Simulation summary

We ran PBEsol on rescaled r²SCAN geometries on O in an interstitial position in VSi2 [P6_222] (1 bar O2 atmosphere, in the absence of compound formation) (remark: not checked against measurements) and found that its log₁₀ c_eq (dissolved O atoms per host atom, T = 100 °C) is -6.6, its log₁₀ c_eq (dissolved O atoms per host atom, T = 400 °C) is -5.7 and its log₁₀ c_eq (dissolved O atoms per host atom, T = 800 °C) is -5.2.
When O in an interstitial position in VC [Fm-3m] (kick-out configuration with O on the C site, in equilibrium with 1 bar O2, provided no compound precipitates) is calculated with DFT (r2SCAN) (remark: not checked against measurements; run without spin, though r2SCAN would give the crystal moments), the log₁₀ c_eq (dissolved O atoms per host atom, T = 100 °C) is -7.0, the log₁₀ c_eq (dissolved O atoms per host atom, T = 400 °C) is -5.6 and the log₁₀ c_eq (dissolved O atoms per host atom, T = 800 °C) is -4.8.